HSE06 on r2SCAN geometries run on low-density amorphous InGaZnO4 (4.75 g/cm³), O atom (bonded to 2 In and 2 Zn; 2.84 Å from the defect) at an O vacancy holding two H (charge +2; as one H on metal and a hydroxyl; the missing O was bonded to 1 In and 3 Zn; nearest metals Zn at 1.9 Å, In at 1.9 Å, Zn at 2.0 Å, Zn at 3.1 Å and Zn at 3.2 Å) (remark: such values missed their lab check; a learned potential made the glass) finished: ¹⁷O quadrupolar coupling constant C_Q = 2.14 MHz